DFT results

[HSE06+D3] monoclinic SiSe2 (silicon diselenide) (C2/m): a-axis lattice constant = 5.903 Å, b-axis lattice constant = 10.45 Å, cell length c = 5.856 Å
[r2SCAN+D3(BJ)-ATM] tetragonal GaTaO4 (gallium tantalate) (I4_1md): theoretical minimum direct band gap = 2.945 eV